Calculated properties

| compound | case | theory | ΔE_sub [eV] |
|---|---|---|---|
| double perovskite MgLa2ZrO6 | Hf-on-Zr substitution (HfZr), 1 of 4 replaced | DFT (PBEsol) | -0.24 |